DFT results

Q: What does DD-PBE0 on HSE06 geometries give for the complex formed by strontium at the hafnium position and yttrium at the hafnium position (Sr_Hf–Y_Hf) in HfO2 (space group No. 29) (charge 0, spin 1/2, about C1 symmetry, nucleus: O with 2 Hf at 2.10 to 2.12 Å, 1 O at 2.33 Å and 1 Sr at 2.47 Å, with the most spin) (remark: a lower, rearranged state exists; the electron may be partly the host's own)?
A: The Fermi contact hyperfine coupling a_iso of ¹⁷O is -46.4 MHz, the anisotropic ¹⁷O hyperfine coupling constant b (A∥ = a + 2b) is -106 MHz, the e²qQ/h for ¹⁷O is -11.7 MHz and the Voronoi atomic spin population ρ is 0.684 electrons.

Task: estimate the HSE06 hybrid DFT result for Cl on O's site next to Ta on Zr's site in monoclinic ZrO2 (space group P21/c) (charge 0, spin 1, on the O site with 3 Zr at a mean 2.09 Å, about C1 symmetry, nucleus: O with 3 Zr at 2.15 to 2.21 Å and 1 Ta at 2.16 Å, 2.16 Å from the atom with the most spin).
Answer: Fermi contact hyperfine coupling a_iso of ¹⁷O -0.36 MHz, anisotropic ¹⁷O hyperfine coupling constant b (A∥ = a + 2b) 2.50 MHz, Voronoi atomic spin population ρ 0.083 electrons and l = 1 component of the spin population in the atom's PAW sphere 0.020 electrons

Q: What does DD-PBE0 on HSE06 geometries give for Fe on Hf's site in HfSiO4 (space group I41/amd) (charge 0, spin 3, about C1 symmetry, nucleus: O with 1 Si at 1.62 Å, 1 Hf at 2.10 Å and 1 Fe at 2.12 Å, 2.12 Å from the atom with the most spin, mean of 2 alike) (remark: the ground state is unsure)?
A: The Fermi contact hyperfine coupling a_iso of ¹⁷O is -8.15 MHz, the anisotropic ¹⁷O hyperfine coupling constant b (A∥ = a + 2b) is -2.96 MHz, the e²qQ/h for ¹⁷O is 2.93 MHz and the Voronoi atomic spin population ρ is 0.096 electrons.

Q: What does DD-PBE0 on HSE06 geometries give for the complex formed by carbon at the oxygen position and calcium at the gallium position (C_O–Ca_Ga) in monoclinic Ga2O3 (charge 0, spin 1/2, on the O site with 3 Ga at a mean 1.91 Å and the Ga site with 6 O at a mean 2.00 Å, about C1 symmetry, nucleus: O with 1 C at 1.42 Å and 2 Ga at 1.91 to 2.18 Å, 1.42 Å from the atom with the most spin)?
A: The Fermi contact hyperfine coupling a_iso of ¹⁷O is -17.7 MHz, the anisotropic ¹⁷O hyperfine coupling constant b (A∥ = a + 2b) is -23.5 MHz, the e²qQ/h for ¹⁷O is -7.49 MHz and the Voronoi atomic spin population ρ is 0.129 electrons.

Q: What does PBEsol on HSE06 geometries give for N on O's site next to Zr on Al's site in α-Al2O3 (space group R-3c) (charge -1, spin 1/2, about C1 symmetry, nucleus: O with 3 Al at 1.81 to 2.04 Å and 1 Zr at 2.22 Å, 2.22 Å from the atom with the most spin)?
A: The Fermi contact hyperfine coupling a_iso of ¹⁷O is -11.0 MHz, the anisotropic ¹⁷O hyperfine coupling constant b (A∥ = a + 2b) is -3.72 MHz and the Voronoi atomic spin population ρ is 0.044 electrons.

Task: estimate the HSE06 hybrid DFT result for chromium at the hafnium position (Cr_Hf) in ZrHfO4 (space group No. 7) (polar orthorhombic phase, Hf and Zr in alternate (001) planes, charge -2, spin 2, about C1 symmetry, nucleus: O with 1 Hf at 2.01 Å, 1 Cr at 2.09 Å and 1 Zr at 2.11 Å, 2.09 Å from the atom with the most spin).
Answer: Fermi contact hyperfine coupling a_iso of ¹⁷O 1.62 MHz, anisotropic ¹⁷O hyperfine coupling constant b (A∥ = a + 2b) 0.35 MHz, e²qQ/h for ¹⁷O 1.72 MHz, electric field gradient asymmetry parameter 0.59, Voronoi atomic spin population ρ 0.023 electrons and net s-electron spin within the atom's projector augmented-wave sphere -0.001 electrons